Calculated properties

When hexagonal Sc1 Ta1 Zr6 (P-6m2, no. 187) is calculated with DFT-PBEsol, the computed band gap is 0.00 eV.
We ran DFT (r2SCAN) on tetragonal In1 La1 Mg2 Si1 (I4mm, no. 107) and found that its V/N is 23.9 Å³/atom.